Calculated properties

Task: estimate the r2SCAN+rVV10 result for a surface Cu atom (bonded to 8 Cu, and to In of the adsorbate; level with the adsorbate-free surface's top heavy atom; one of 2 alike) beside reacted InMe3 (split into CH3In (on Cu) and 2 × CH3 (on Cu)) on clean Cu(100) (coverage 0.99 × 10¹⁴ cm⁻²) (remark: other products may be lower).
Answer: shortest bond length Cu-Cu 2.45 Å, longest bond length Cu-Cu 2.55 Å and bond length Cu-In (to the adsorbate) 2.60 Å